formula & symmetry & theory & result \\
\hline
rhombohedral La$_{2}$CoGaO$_{6}$ & R-3, No. 148 & PBE+U & lattice constant a 5.528 Å; lattice constant c 13.23 Å \\
monoclinic Co$_{2}$TaNbO$_{8}$ & C2/m, No. 12 & PBE+U & lattice constant a 9.434 Å; lattice constant b 8.611 Å; lattice constant c 7.688 Å; β of the conventional cell 113.5 ° \\